According to r2SCAN, cubic ZrOsIrAl [F-43m] (remark: doubtful) has a mean electron mass of 0.41 electron masses.

According to HSE06, RbK3Cu4O4 [Imm2] has an energy of formation of -0.99 eV per atom.

At the MACE-MPA-0 (machine-learned potential) level, triclinic ordered Ba3.5Ca0.5Cd [P1] shows a transverse speed of sound in a polycrystal of 1.413 km/s and an elastic Debye temperature of 125.4 K.

At the PBEsol level, tetragonal NbTiZnIn [P4mm] (remark: doubtful) shows a Drude plasma energy (along c) of 2.226 eV.